DFT results

* amine-functionalized monoclinic HfO$_{2}$(001) bearing 3.8 bridging NH$_{2}$ and 3.8 bridging OH groups per square nanometer, surface Hf atom (bonded to 5 O and N, and to F of the adsorbate; 1.2 Å below the adsorbate-free surface's top heavy atom) beside reacted HF (split into F (on Hf) and H (on N)), surface coverage 0.95 nm⁻²: PBEsol ΔSCF on r²SCAN+rVV10 geometries (remark: its lab check passed, but had no case like this; the surface is metastable, as it has a lower form; its calibration, in a metal, may not carry over; other products may be lower; less sure for a transition metal in a compound) binding energy E$_{b}$ of the hafnium 4f7/2 level with respect to the vacuum level of the surface without adsorbates (calibrated to one measured line) 20.49 eV